Computed values

r²SCAN gives cristobalite-type germanium(IV) oxide (P4₁2₁2) a hole mass (harmonic mean over directions) of 2.640 m_e.

MS2 predicts that monoclinic AgCdCuS₂Se₂Sn (C2) (SL with (m, n) = (1, 1)) (remark: doubtful: it includes the strain energy of another functional's geometry) has an energy of formation of -0.32 eV per atom.

TPSS predicts that tetragonal silver selenogallate (AgGaSe₂) (P4̄m2) has an energy of formation of -0.39 eV per atom. Experimentally, AgGaSe2 (I-42d) has a formation enthalpy of -239.4 kJ/mol, or -0.6203 eV/atom (298 K, EMF).

r²SCAN gives YScN2 (P4/nmm) (2 + 2 superlattice) a hole mass (harmonic mean over directions) of 0.371 m_e, a shear modulus (Hill average) of 139.9 GPa, a Young's modulus (Hill average) of 334.1 GPa, a Poisson's ratio (Hill average) of 0.194, a longitudinal speed of sound in a polycrystal of 8.501 km/s and a transverse speed of sound in a polycrystal of 5.237 km/s.

HSE predicts that tetragonal MnRh₂V (P4/mmm) (SL with (m, n) = (2, 2)) (remark: not the ground state) has a density of states within about 0.4 eV of the Fermi level of 0.657 states/eV per atom, a spin polarisation near the Fermi level of 9.46 % and a largest spin moment on one atom of 4.079 μB.

PET-MAD-S 1.6 (machine-learned potential) predicts that tetragonal AgF₅K₂ (P4/mmm) has an elastic constant C44 of 0.56 GPa, a highest zone-centre vibration of the computed cell of 548.6 cm⁻¹ and a Poisson's ratio (Hill average) of 0.414.

HSE predicts that cubic calcium titanium trioxide has a median energy of the optical transitions of 8.392 eV.

B1WC predicts that orthorhombic ClIO₄Pb₂Sb₂ (Amm2) has a theoretical band gap of 2.81 eV.

PET-OMat-S (machine-learned potential) predicts that tetragonal CoPtZr₄ (I422) has an energy of formation of -0.51 eV per atom.

SevenNet-l3i5 (machine-learned potential) predicts that monoclinic Ge₂HfZr (P2₁/m) (SL with (m, n) = (4, 4)) has a bulk modulus of 126 GPa.

WC predicts that cubic CZr₄ (Pm3̄m) has a density of states within about 0.4 eV of the Fermi level of 1.168 states/eV per atom.

HSE predicts that tetragonal IrRh₃ (I4/mmm) has a theoretical band gap of 0.00 eV.

PET-OMAD-S (machine-learned potential) gives monoclinic Nb₅Ru (C2/m) an energy of formation of -0.13 eV per atom.

r2SCAN+SOC gives Cu2PdAuSn2 (P4/nmm) (2 + 2 superlattice) a density of states within about 0.4 eV of the Fermi level of 0.325 states/eV per atom.

LDA gives trigonal vanadium(IV) telluride (VTe₂) (P3̄m1) a density of states within about 0.4 eV of the Fermi level of 1.009 states/eV per atom, a spin polarisation near the Fermi level of 36.11 % and a largest spin moment on one atom of 0.971 μB.

PET-OMat-S (machine-learned potential) gives rhombohedral CuTi₂Zn₃ (R3̄m) a volume of 14.9 Å³ per atom.

vdW-DF3-opt1 gives cubic PtTi₃ (Pm3̄n) a density of states within about 0.4 eV of the Fermi level of 1.264 states/eV per atom.

MACE-MPA-0 (machine-learned potential) predicts that tetragonal MoV₈W (P4/m) (SL with (m, n) = (1, 1)) has an energy of formation of -0.05 eV per atom.

vdW-DF-C09 predicts that hexagonal copper (Cu) (P6/mmm) has a density of states within about 0.4 eV of the Fermi level of 0.301 states/eV per atom.

r²SCAN gives hexagonal InSb₂ (P6/mmm) a density of 7.089 g/cm³, a mean distance to the nearest neighbour of 3.185 Å, a lattice constant a of 5.476 Å, a lattice constant c of 3.232 Å and a mean distance from In to its 14 nearest neighbours of 3.505 Å.

r²SCAN predicts that monoclinic BCW (P2/c) (SL with (m, n) = (2, 2)) has an energy of formation of 0.19 eV per atom.

r²SCAN gives hexagonal CoPd₃ (P6₃/mmc) a net moment of 0.79 μB per atom. Experimentally, CoPd3 (phase not stated) has a saturation moment per atom of 0.85 μB (extrapolated to 0 K and infinite field, magnetic induction).

HSE predicts that cubic Ca₂GeO₆Si (Fm3̄m) (SL with (m, n) = (1, 1)) has a density of 4.736 g/cm³, a mean distance to the nearest neighbour of 1.949 Å, a lattice constant a of 7.295 Å, a mean distance from Si to its 6 nearest neighbours of 1.780 Å and a mean distance from Ge to its 6 nearest neighbours of 1.868 Å.

r²SCAN predicts that tetragonal Al₂Cu₄MnZn (P4/mmm) (remark: doubtful: it includes the strain energy of another functional's geometry) has an energy of formation of -0.18 eV per atom.

WC predicts that tetragonal Ge₂LaPdSi (I4mm) has a density of states within about 0.4 eV of the Fermi level of 0.292 states/eV per atom.

PET-OMat-S (machine-learned potential) predicts that tetragonal GaMoRh₂ (I4/mmm) has an energy of formation of -0.31 eV per atom.

revTPSS gives triclinic HKO₃S (P1̄) (remark: doubtful: it includes the strain energy of another functional's geometry) an energy of formation of -1.35 eV per atom.

PBEsol+D3(BJ) gives tetragonal Br₂ClCsGe (P4mm) a theoretical band gap of 0.50 eV.

HSEsol gives a sheet of FeCl2 (two layers, parallel, Cl over Fe) (remark: doubtful: the run may have ended in a false, metastable or unconverged electronic or spin state) a largest spin moment on one atom of 3.658 μB.

GW (G0W0@PBEsol) gives Mg3ZnSe4 (P-43m) a theoretical band gap of 3.45 eV.

PET-OMat-S (machine-learned potential) predicts that tetragonal C₄LaY (P4/nmm) (SL with (m, n) = (2, 2)) has a volume of 15.6 Å³ per atom.

GGA-PBEsol gives orthorhombic Ge₃SiZr₂ (Amm2) a density of states within about 0.4 eV of the Fermi level of 0.786 states/eV per atom.